| crystal | symmetry | system | functional | DOS within ~0.2 eV of EF [states/eV per atom] |
|---|---|---|---|---|
| C54 titanium disilicide | - | (010) in-plane biaxial strain of -1% | hybrid DFT (HSE06) | 0.279 |
| Zr-Ti-Au compound Zr2TiAu | P42/mmc, no. 131 | - | hybrid DFT (HSE06) | 0.604 |